Computed values

Au at the Σ17 (410)[001] symmetric tilt grain boundary in fcc Cu (substituting for Cu 1.1 Å from the boundary plane, one solute atom per 0.79 nm²) was studied in r²SCAN (remark: this method missed its lab check), where its impurity segregation energy with respect to the substitutional position in bulk Cu (negative = attractive) equals -0.18 eV.

The reaction O-H* + O-Zr(NMe2)3* → (O)2Zr(NMe2)2* + HNMe2 (later ligand exchange; following O-H* + Zr(NMe2)4 → O-Zr(NMe2)3* + HNMe2; the grafted Zr is bonded to two O of the surface) on hydroxylated monoclinic HfO2(-111) with 2.3×10¹⁴ cm⁻² terminal and 2.3×10¹⁴ cm⁻² bridging OH groups (surface supercell of 1.31 nm²) was studied in HSE06-D3(BJ)//r²SCAN+rVV10 (remark: not checked against measurements), where its ΔE_rxn (separated products, best site found) equals 1.12 eV.

Within r²SCAN+rVV10, a C atom (bonded to 2 H, O and C; C-O 1.40 Å, C-C 1.52 Å) of intact adsorbed Ti(OEt)4 on hydroxylated (0001) surface of α-Al2O3 with a bridging OH density of 15.3 nm⁻² (coverage 0.73 × 10¹⁴ cm⁻²) is found to have a d(C–H) of 1.10 Å and a height above the topmost non-hydrogen atom of the adsorbate-free surface of 5.5 Å.

Bi on Ga's site in GaAlSb2 in P-4m2 (an ordered alloy) was studied in G0W0@r²SCAN + r²SCAN+rVV10 relaxation energies (remark: spin-orbit coupling matters here, and is left out; a charge may not be stable; not converged with the cell's size; not checked against measurements), where its transition level ε(2+/1+) measured from the VBM equals 0.10 eV.

Within DD-RSH-CAM, Pd substituting for Ga in GaSb (remark: a further charge may be stable) is found to have a highest stable charge state of 0.00 e and a q_min (lowest stable charge state) of -2 e.

The reaction GeH3SiH3(g) → GeH2SiH3* + H* (dissociative adsorption; GeH2SiH3 goes to the Si adatom and H to the Si rest atom) at an adatom and the nearest rest atom (bare Si and bare Si) on 2×2 adatom structure of clean Si(111) (surface supercell of 1.54 nm²) was studied in transition-state theory on HSE06-D3(BJ)//r²SCAN+rVV10 (remark: r2SCAN+rVV10 missed its lab check on barriers), where its log10 of the rate coefficient in s⁻¹ for crossing the barrier out of the adsorbed state at 800 °C equals 10.8 and its log10 of the rate coefficient in s⁻¹ for crossing the barrier out of the adsorbed state at 1000 °C equals 11.0.

Ge–Si bond oxidation in GeH(OH)2-SiH3 (SiGe model cluster) by aqueous ClO⁻ (multistep oxidation in 1 M etchant with 3 extra explicit solvent waters) was studied in LC-ωPBE-D3(BJ)/SMD//B3LYP-D4 (remark: this method missed its lab check; the change with temperature is unreliable; only the oxidant's O transfer was searched, and its Cl transfer may be much faster; ωB97M-V's barriers for Ge and SiGe are far above those from measured etch rates), where its log10 of the Eyring rate constant per bond (s⁻¹) at 80 °C and 1 M etchant equals -0.1.

Within PBEsol on r²SCAN geometries, V_Ni in a-Ni50Ta50 (average over sites) (remark: not checked against measurements; a learned potential made the glass; only 2 sites gave a value; sites were chosen for an easy hop of the host's atom) is found to have a ΔE‡ for a neighboring Ni atom hopping into the vacancy of 1.50 eV.

The etch step CCl4(g) → CCl3 (near the surface, with no covalent bond to it) + Cl (on 1 W), where the CCl3 is held as a cation (CCl4 breaking its C-Cl bond) on bare (001) surface of monoclinic WO3 (cell area 1.08 nm²) was studied in transition-state theory on RPBE//r²SCAN+rVV10 (remark: not checked against measurements; the saddle may be that of another motion), where its common logarithm of the reaction frequency per free site in s⁻¹ at 25 °C, gas supplied at 1 Torr equals -29.4, its common logarithm of the reaction frequency per free site in s⁻¹ at 250 °C, gas supplied at 1 Torr equals -15.9 and its common logarithm of the reaction frequency per free site in s⁻¹ at 600 °C, gas supplied at 1 Torr equals -8.6.

Within transition-state theory on rev-vdW-DF2//r²SCAN+rVV10, the ligand transfer F* + AlH(CH3)2 → H* + AlF(CH3)2, which hands H to a top Zr atom (originally bonded to 5 F and 3 O) on fluorinated monoclinic ZrO2(-111) surface at a F coverage of 18.0 nm⁻² (cell area 1.33 nm²) (remark: r2SCAN+rVV10 missed its lab check on barriers; a higher saddle may lie on the way; a lower path may exist; the products lie above the transition state; the saddle may be that of another motion; the starting site has a lower form; the surface is metastable, as it has a lower form) is found to have a log10 of the unimolecular rate constant in s⁻¹ at 150 °C, adsorbed state to transition state of 4.5, a log10 of the unimolecular rate constant in s⁻¹ at 250 °C, adsorbed state to transition state of 6.0 and a log10 of the unimolecular rate constant in s⁻¹ at 350 °C, adsorbed state to transition state of 7.0.

missing O atom with 2 H atoms added, near the boundary of amorphous SiO2 on amorphous InGaZnO4 (z = 2.2 Å into amorphous InGaZnO4, with z = 0 at interface 2) was studied in r²SCAN (remark: one site in one model; the defect moves or rebonds away from this site; an unsure charge correction; a lower structure may be missing; the passivant doesn't stay bonded at the defect; a nearby site is lower; a lower state of another sort isn't counted; includes a wider rearrangement of the stack; not checked against measurements), where its energy required to remove 2 H as free atoms, with EF at the VBM of amorphous InGaZnO4 equals 9.25 eV, its passivation energy gain relative to 2 free H atoms (positive = bound), for a midgap Fermi level in a-InGaZnO4 equals 7.74 eV and its binding energy of 2 H relative to free atoms (positive = bound), with the Fermi level at the conduction band minimum of amorphous InGaZnO4 equals 6.23 eV.

Within r²SCAN, a C dangling bond (backed by three Si, a C adatom on the hollow site) with added H near the interface of SiO2 on the polar faces of 4H-SiC (model 3) (0.4 Å into the amorphous SiO2 from interface 1, the Si face, (0001), of 4H-SiC against SiO2) (remark: one site in one model; a lower structure may be missing; the same calculation in HSE06 missed its lab check) is found to have a reaction energy of defect passivation against molecular H2, with the Fermi level half the band gap above the 4H-SiC valence band edge (positive if endothermic, negative if exothermic) of -2.33 eV.

One Ne atom in vitreous Zr2Al2O7 was studied in transition-state theory on r²SCAN on r²SCAN+rVV10 geometries (remark: not checked against measurements; a learned potential made the glass; uncertain by an order of magnitude or more; a real film may be far more permeable; in some cells counted from a lower form of the glass), where its log10 permeability in mol/(m s Pa) at 25 °C (dilute-gas limit, median of 5 cells) equals -65.1, its log10 permeability in mol/(m s Pa) at 200 °C (dilute-gas limit, median of 5 cells) equals -46.3 and its log10 permeability in mol/(m s Pa) at 400 °C (dilute-gas limit, median of 5 cells) equals -36.7.

Ge on Ta's site at the ⟨100⟩ edge dislocation in Ta in Im-3m (Burgers vector ⟨100⟩, line along ⟨011⟩, glide plane (011), one defect per 9.3 Å of line) was studied in PBEsol (remark: the same calculation in r2SCAN missed its lab check), where its dislocation binding energy Eb (Eb > 0 means attraction) equals 1.84 eV.

Within ωB97X-D3(BJ), the transition state of the gas-phase reaction MoH2Cp2 + Si(NH2)(OSiH3)3 → MoH(NHSi(OSiH3)3)Cp2 + H2 (singlet path; second reactant: a molecular model of an amino group on oxide; surface modeled: silicon oxynitride) is found to have a d(H–H) of the forming bond of 0.98 Å and a H-H Mayer bond order (forming bond) of 0.48.

Within HSE06 ΔSCF on r²SCAN geometries, the F–Sc complex (F_{C}–Sc_{Si}) in 4H-SiC (4H polytype, charge 0, on the C site with 4 Si at 1.89 Å and the Si site with 4 C at 1.89 to 1.90 Å, atom: Sc with 1 F at 2.01 Å and 3 C at 2.11 to 2.12 Å, part of the defect) (remark: such values missed their lab check, which had only other elements) is found to have a Sc 2p BE shift referenced to the scandium-on-silicon defect with charge -1 of 1.05 eV.

Within PBEsol ΔSCF on r²SCAN geometries, the Be–O complex (Be_{B}–O_{N}) in hexagonal BN (at the measured lattice, charge 0, atom: B with 2 N at 1.42 to 1.43 Å and 1 O at 1.44 Å, 1.4 Å from the defect) (remark: such values missed their lab check, which had only other elements) is found to have a B 1s core-level shift relative to the perfect crystal of 1.29 eV.

a bilayer of GaSe-type GaInS2 (S-Ga-In-S from the bottom) on GaSe in AbbA BccB stacking (sites lettered from the bottom, anions in capitals, strained to a common lattice) was studied in HSE06 on r²SCAN+rVV10 geometries (remark: not checked against measurements), where its calculated VBM–CBM gap equals 2.26 eV.

Within HSE06 (partly with r²SCAN force constants) + T-matrix and Boltzmann transport, Cr substituting for Al in AlN (neutral defect with 3 unpaired electrons, directionally averaged) (remark: the same calculation in r2SCAN missed its lab check; leaves out scattering by the defect's spin or reorientation; from a small supercell, whose images affect the defect strongly; the force constants are rough) is found to have a κ_lat(300 K) at a defect concentration of 1×10¹⁷ cm⁻³ of 339 W/(m·K), a κL at room temperature with 1 × 10¹⁸ defects/cm³ of 329 W/(m·K), a κ_lat(300 K) at a defect concentration of 1×10¹⁹ cm⁻³ of 269 W/(m·K), a lattice contribution to the thermal conductivity at room temperature with 1 × 10²⁰ defects per cm³ of 141 W/(m·K) and a phonon heat conductivity for 1 × 10²¹ defects per cubic centimeter at room temperature of 45.0 W/(m·K).

The 13 O atoms (those within 4 Å of the defect) at interstitial H (charge -1; as H on metal; nearest metals In at 1.8 Å, Zn at 2.7 Å, In at 2.8 Å, Zn at 2.9 Å and Zn at 2.9 Å) in a-InZnO (In:Zn = 1:5) was studied in r²SCAN (remark: not checked against measurements; a learned potential made the glass; usually not the lowest form at this charge; includes a lasting rearrangement of the glass; without the cell's charged background, about 0.2 eV higher per unit of positive charge), where its mean initial-state ΔEB(O 1s) relative to the same atoms with no defect equals -0.04 eV.

Within HSE06, Mn substituting for Al in normal spinel MgAl2O4 (remark: this method missed its lab check on levels) is found to have a ZPL (h⁺ capture at q = -1) of 4.15 eV, a relaxation energy E_rel (hole capture, initial charge -1) of 1.65 eV, a mean phonon energy ħω for hole capture at q = -1 of 65 meV, a Huang–Rhys factor (lower bound) for hole capture in the -1 charge state of 25.2, a classical hole capture barrier (q = -1) of 0.95 eV and a vertical emission energy for radiative hole capture by the -1 state of 2.50 eV.

The reaction O-H* + SiI4 → O-SiI3* + HI (first ligand exchange) on a-SiO2 (4.1 OH/nm²) (simulation cell of area 1.45 nm²) was studied in transition-state theory on RPBE//r²SCAN+rVV10 (remark: r2SCAN+rVV10 missed its lab check on barriers; one patch of a glass that a learned potential made), where its log10 of the number of barrier crossings per second per free site from the gas at 1 Torr and 100 °C equals -20.8, its log10 of the number of barrier crossings per second per free site from the gas at 1 Torr and 200 °C equals -16.6, its log10 of the number of barrier crossings per second per free site from the gas at 1 Torr and 300 °C equals -13.8 and its log10 of the number of barrier crossings per second per free site from the gas at 1 Torr and 400 °C equals -11.9.

Within HSE06, Ta on Hf's site next to a vacancy of O in HfZrO4 in Pc (polar orthorhombic phase, Hf and Zr in alternate (001) planes, charge -2, spin 1/2, on the O site with 1 Hf and 2 Zr at a mean 2.11 Å, about C1 symmetry, nucleus: Ta with 5 O at 2.04 to 2.38 Å and 1 Zr at 2.83 Å, part of the defect and with the most spin) (remark: transition-metal guests' couplings missed their lab check; the orbital term is left out, and may be large; the isotropic part lacks core polarization; in a test radical the isotropic part was over 25% off the all-electron value) is found to have a ¹⁸¹Ta anisotropic hyperfine parameter b (A∥ = a + 2b) of 43.3 MHz.

the reaction Ru(cymene)(tmm)* → Ru(cyclo[C(C(CH3)2)CHCHC(CH3)CHCH])(tmm)* + H* on Ru(0001) precovered with 3.8 NH per nm² (1.59 nm² cell, cymene: p-cymene, tmm: trimethylenemethane) was studied in harmonic transition-state theory on optB88-vdW//rev-vdW-DF2 (remark: the same calculation in rev-vdW-DF2 missed its lab check on clean surfaces' barriers; may be too fast, as any rise to the separated fragments isn't counted), where its log10(kf/s⁻¹) at 200 °C equals 9.3, its log10(kf/s⁻¹) at 300 °C equals 10.0 and its log10(kf/s⁻¹) at 400 °C equals 10.5.

a short-circuited Mo(110)/Hf0.5Zr0.5O2(001)/Mo(110) capacitor with a polar Pca2_1 film (t = 8 cation layers, ordered alloy, bcc Mo strained to film, monodomain, abrupt interfaces, P = 0 for cubic fluorite, +1/6 O per outermost cation at top interface, P down (away from top)) was studied in LDA on r²SCAN+rVV10 geometries (remark: not checked against measurements), where its normal component of the electric field within the film (negative if directed against the polarisation) equals 1.1 MV/cm.

Within DD-PBE0 on HSE06 geometries, the N–vacancy complex (N_{P}–V_{In}) in InP (charge -2, spin 1/2, about Cs symmetry, nucleus: P with 3 In at 2.52 to 2.53 Å, 3.99 Å from the atom with the most spin, mean of 2 alike) (remark: the isotropic part lacks core polarization) is found to have an A_iso(³¹P) of 62.8 MHz and a ³¹P anisotropic hyperfine coupling constant b (A∥ = a + 2b) of 8.37 MHz.

Within LAK on r²SCAN geometries, an In atom (bonded to 6 O at 2.11 to 2.31 Å) in a-InGaO (In:Ga = 2:1) (non-defective cell, melt-quench realization 5) (remark: such values missed their lab check, which had only other elements; a learned potential made the glass) is found to have an indium-115 quadrupolar coupling C_Q of 167 MHz.

Si-C bond cleavage of the SiF3-CH2NH2 cluster by the OH⁻ anion in aqueous solution (pristine or plasma-exposed low-k film model) (1 M etchant, 3 more waters treated explicitly, associative channel) was studied in ωB97M-V/SMD//B3LYP-D4 (remark: this method missed its lab check), where its G_rel of the reactant complex (RC) at 25 °C, with the infinitely separated reactants set to zero equals 30.3 kJ/mol, its G(TS1) − G(separated reactants) for Si–O bond formation with H transfer at 25 °C equals 41.6 kJ/mol, its relative free energy ΔG of the adduct IM1 at 25 °C (separated reactants taken as zero) equals -65.8 kJ/mol, its free energy of the Si–O bond-forming/H-transfer transition state TS2 at 25 °C relative to the reactants at infinite separation equals -19.6 kJ/mol, its G(INT2, adduct) − G(separated reactants) at 25 °C equals -57.2 kJ/mol and its free-energy level of the third transition state relative to the separated reactants, Si-C bond scission with H transfer, 25 °C equals 42.9 kJ/mol.

An O atom (bonded to 2 Ga and 1 Zn; to 2 Ga and 2 Zn without the defect; 2.79 Å from the defect) at an O vacancy holding one H (charge -1; as H on metal; the missing O was bonded to 1 Ga and 2 Zn; nearest metals Ga at 1.7 Å, Zn at 2.0 Å, Zn at 2.3 Å, Zn at 2.8 Å and Ga at 3.6 Å) in a-GaZnO (Ga:Zn = 1:1) was studied in LAK on r²SCAN geometries (remark: such values missed their lab check; a learned potential made the glass; it may ionize in a larger cell; metals trap two of the electrons), where its ¹⁷O C_Q equals 5.17 MHz.

aqueous-phase scission of the silicon–germanium bond in SiH2(GeH3)-GeH3 (a molecular model for SiGe) by HF (with 1 more explicit water and 1 M etchant, adduct-forming associative path) was studied in PBE0-D3(BJ)/SMD//B3LYP-D4 (remark: this method missed its lab check), where its G_rel of the reactant complex (RC) at 25 °C, with the infinitely separated reactants set to zero equals 25.8 kJ/mol, its Gibbs free energy of the intermediate (adduct) relative to the separated reactants at 25 °C equals 132.1 kJ/mol and its Gibbs free energy ΔG at 25 °C of the second transition state, in which the Si–Ge bond breaks and H is transferred, referenced to infinitely separated reactants equals 139.1 kJ/mol.

barium-doped Hf0.5Zr0.5O2 in the polar Pca2_1 phase, Ba on 3.12% of cation sites with compensating V_O on 1.56% of O sites ((001) film, +1% biaxial strain, one Zr16Hf15BaO63 SQS) was studied in r²SCAN+rVV10, where its avg. polar displacement of anions vs. ideal fluorite lattice sites equals 0.278 Å.

a single In adatom at an A step (with a square microfacet) of Pd(111) was studied in RPBE (remark: the same calculation in r2SCAN+rVV10 missed its lab check on barriers; the slab's magnetism may be an artefact), where its upper-terrace diffusion barrier (hopping) equals 0.076 eV, its hop barrier for an adatom attached at the step's foot, moving along the step equals 0.268 eV, its barrier for adatom descent by rolling over the step edge, from the upper-edge site equals 0.281 eV, its Ehrlich–Schwoebel barrier for hopping (step-descent saddle energy minus terrace saddle energy) equals 0.276 eV, its Eex for descent of the step (from the upper edge) equals 0.435 eV and its EES (exchange), descent saddle relative to terrace saddle equals 0.430 eV.